First-principles data

Q: What does r²SCAN+rVV10 give for the reaction O-H* + O-Al(acac)2* → (O)2Al(acac)* + Hacac (later ligand exchange; following O-H* + Al(acac)3 → O-Al(acac)2* + Hacac; the grafted Al is bonded to one O of the surface) on amorphous SiO₂ with 4.1 × 10¹⁴ OH groups/cm² (simulation cell of area 1.45 nm²) (remark: one patch of a glass that a learned potential made)?
A: The TS bond length of the new H-O bond is 1.39 angstrom, the TS bond length of the new Al-O bond is 2.04 angstrom, the TS bond length of the scissile O-H bond is 1.06 angstrom, the transition-state Al-O bond length, shorter of the two bonds broken is 1.84 angstrom and the interatomic Al-O distance at the TS for the longer of two bonds that break is 2.77 angstrom.